Simulation summary

Q: What does rev-vdW-DF2 give for the S_Se defect (site 4 of 5) in W2Mo2Se5Te3 (space group P3m1) (on 1 of 15 sublattice sites)?
A: The a is 3.381 Å, the average bond length at the dopant site (3 nearest neighbors) is 2.436 Å and the per-atom volume change ΔV/V0 is -0.515 %.

In the lab, bulk Ga2O3 (corundum, R-3c) shows a smallest direct gap of 5.32 eV.
Q: What does HSE06@PBE give for corundum-type Ga2O3 (0001) (11.2 Å thick)?
A: The computed lowest direct band-gap energy E_dir is 4.563 eV.

Task: estimate the r2SCAN+SOC result for the (110) surface of InBTeF4 (space group F-43m) (13.6 Å film) (remark: doubtful: it includes the strain energy of another functional's geometry).
Answer: specific surface energy -0.53 J/m²

Task: estimate the DFT-LDA result for NbMoS4 (space group Cm) (remark: doubtful: it includes the strain energy of another functional's geometry).
Answer: formation energy per atom -1.13 eV/atom

Task: estimate the revPBE result for a sheet of Mn2NiPtCl8 (remark: not the ground state).
Answer: max. atomic spin moment ms 4.667 μ_B

Q: What does MACE-MPA-0 (machine-learned potential) give for Li2TaNbO6 (space group R3)?
A: The c44 is 64.15 GPa, the νH is 0.235, the vL (polycrystal) is 5.837 km s⁻¹, the S-wave velocity of the polycrystalline material is 3.436 km s⁻¹ and the Debye temperature derived from elastic moduli is 510.1 K.

Task: estimate the PBE+D3(BJ) result for In4Al3GaS3Se5 (space group Pm) (remark: doubtful).
Answer: average electron effective mass 0.18 mₑ

Task: estimate the DFT (PBE) result for the Ag_Zn defect (site 1 of 2) in Zn2HfSnO6 (space group R3) (x_Ag = 25%).
Answer: a 5.382 Å, c-axis lattice parameter 14.48 Å, average bond length at the dopant site (3 nearest neighbors) 2.224 Å and per-atom volume change ΔV/V0 2.422 %

Task: estimate the DFT (r2SCAN) result for the Sb_Sn defect in CdSnF6 (space group R-3) ((0001)-oriented, in-plane biaxial strain of +3%, 1 of 4 sites doped).
Answer: total spin magnetic moment of the cell 1 μ_B and max. atomic spin moment ms 0.163 μ_B

Experiment gives bulk CdTe (zincblende, F-43m) a band gap of 1.43 eV (298 K).
Task: estimate the HSE06@PBE result for the (110) surface of zinc-blende CdTe (space group F-43m) (13.6 Å film).
Answer: computed lowest direct band-gap energy E_dir 2.017 eV

Q: What does PBE+D3 give for the (11-20) facet of α-alane (AlH3) (11.2 Å thick) (remark: doubtful: it includes the strain energy of another functional's geometry)?
A: The specific surface energy is 0.74 J/m².

Q: What does PET-OMat-S+D3(BJ) (machine-learned potential) give for Cd2MgSe3 (100) (space group I-4m2) (4.3 Å thick)?
A: The specific surface energy is 0.45 J/m².

Task: estimate the DFT (r2SCAN) result for the V_H⁰ defect in Y2H6P3F3 (space group P321) (periodic cell with 42 atoms).
Answer: computed maximum gap around the Fermi energy 1.773 eV and computed E_LUMO − E_HOMO 1.319 eV

Q: What does DFT (PBEsol) give for the V_F⁰ defect in K2NaAlF6 (space group Fm-3m) (periodic cell with 40 atoms)?
A: The total spin magnetic moment of the cell is 1 μ_B and the max. atomic spin moment ms is 0.079 μ_B.

Q: What does r2SCAN+D3(BJ) give for the Se_S⁰ defect (site 2 of 2) in NbSSe (space group Pm) (periodic cell with 36 atoms) (remark: doubtful)?
A: The average DOS within approximately ±0.4 eV of the Fermi level is 0.586 states/eV per atom.

When Ag (Fm-3m) is measured, the mean surface energy is 1.12 J/m² (solid at melting point).
Task: estimate the PET-OMAD-S (machine-learned potential) result for 3C-Ag (110) (8.8 Å thick).
Answer: specific surface energy 1.23 J/m²

Task: estimate the r2SCAN+rVV10 result for the V_Al⁰ defect (site 1 of 3) in ScAl3O6 (space group R3) (periodic cell with 40 atoms).
Answer: total spin magnetic moment of the cell 3 μ_B and max. atomic spin moment ms 0.497 μ_B

When InAs (F-43m) is measured, the surface energy is 0.43 J/m² (single crystal, (110) face, indentation).
Task: estimate the DFT (PBEsol) result for the (11-20) surface of wurtzite InAs (space group P63mc) (10.7 Å film).
Answer: specific surface energy 0.48 J/m²

Task: estimate the DFT (PBE) result for the (100) facet of pyrolusite (MnO2) (11.1 Å thick) (remark: not the ground state).
Answer: specific surface energy 0.85 J/m²

Q: What does DFT (PBEsol) give for V substituting for Ti in cubic SrTiO3 (space group Pm-3m) (12.5% V) (remark: doubtful)?
A: The total spin magnetic moment of the cell is 0.333 μ_B and the max. atomic spin moment ms is 0.217 μ_B.

Task: estimate the DFT (PBEsol) result for Li2AgSn2 (space group I4_1/amd).
Answer: average DOS within approximately ±0.2 eV of the Fermi level 0.245 states/eV per atom

Task: estimate the DFT (PBE) result for BaSn (001) (space group Cmcm) (18.9 Å thick).
Answer: ⟨dNN⟩ 3.308 Å, film thickness measured between the outermost atomic centers 16.98 Å and minimum interatomic distance 2.919 Å

Task: estimate the DFT (PBEsol) result for Sr4Au4AsPBi2 (space group Imm2).
Answer: a 4.618 Å, lattice constant b 17.06 Å and c-axis lattice parameter 8.035 Å

Q: What does DFT (PBEsol) give for InGaS3 (010) (space group Cm) (7.7 Å thick)?
A: The EA is 4.44 eV.

Task: estimate the revPBE+D3 result for the (110) surface of NaH (space group Fm-3m) (5.1 Å film).
Answer: computed electronic band gap 2.18 eV

Task: estimate the DFT (PBE) result for Ag2AlIn (space group Pmm2).
Answer: average DOS within approximately ±0.4 eV of the Fermi level 0.294 states/eV per atom

Task: estimate the DFT-LDA result for the (11-20) surface of V2CO (space group R-3m) (7.3 Å film).
Answer: ⟨dNN⟩ 1.950 Å, film thickness measured between the outermost atomic centers 6.088 Å and minimum interatomic distance 1.902 Å

Task: estimate the PBE+D3 result for InSn3 (space group Fm-3m) (remark: doubtful: the k-mesh, or the interpolation on it, may be too coarse).
Answer: formation energy per atom 0.08 eV/atom

Task: estimate the PET-OMat-S (machine-learned potential) result for CoAgCu (space group P3m1) (remark: not the ground state).
Answer: bulk elastic modulus 129 GPa

Task: estimate the HSE03 result for SnGeSeTe (11-20) (space group R3m) (4.2 Å thick).
Answer: ionization energy 4.88 eV

Task: estimate the PBE+D3(BJ)+SOC result for the Sb_Sn defect (site 2 of 6) in Sn6Ge3Si5 (space group Cm) (x_Sb = 16.7%).
Answer: average DOS within approximately ±0.4 eV of the Fermi level 0.245 states/eV per atom

Q: What does DFT (PBEsol) give for the Ge_i⁰ defect in ordered Sn0.25Si0.25Ge0.5 (space group Pmn2_1) (supercell size: 32 atoms, reference: pure elements)?
A: The formation energy is 2.90 eV.